First-principles data

Task: estimate the r2SCAN meta-GGA result for a Zn atom (bonded to 4 O; to 5 O without the defect; 2.31 Å from the defect) at an O vacancy holding one H (charge +1; as H on metal; the missing O was bonded to 2 In and 2 Zn; nearest metals Zn at 1.9 Å, In at 2.0 Å, Zn at 2.3 Å, In at 2.4 Å and Ga at 3.4 Å) in a-InGaZnO₄ obtained at a quenching rate of 3 K ps⁻¹ (remark: such values missed their lab check; a learned potential made the glass).
Answer: ⁶⁷Zn quadrupolar coupling constant C_Q 26.5 MHz and quadrupole asymmetry parameter η 0.38